Computed values

r2SCAN on an unrelaxed geometry taken from a crystal gives gaseous Cr(hfac)3 (from the crystal with space group P21/c, 4 formula units per primitive cell) an energy of the S = 1/2 state relative to the S = 3/2 state of 104 kJ/mol and an energy of the S = 5/2 state relative to the S = 3/2 state of 271 kJ/mol.